trigonal Se3 Ta1 Te1 Zr1 (P3m1) by DFT-PBEsol -> density of electronic states g(E) within roughly 0.2 eV on either side of the Fermi level 0.561 states/eV per atom